[DFT (r2SCAN)] BaMoO3 (barium molybdenum oxide) (P63/mmc), Mo-site Sc, 1 in 8: lattice parameter a = 5.849 angstrom, c-axis lattice parameter = 9.423 angstrom, mean dopant–neighbour distance over the 6 closest atoms = 2.095 angstrom, relative change in volume per atom = 1.195 %
[DFT (r2SCAN)] MgGa2SnAs4 (magnesium gallium tin arsenide) (I-42m): lattice parameter a = 5.840 angstrom, c-axis lattice parameter = 11.77 angstrom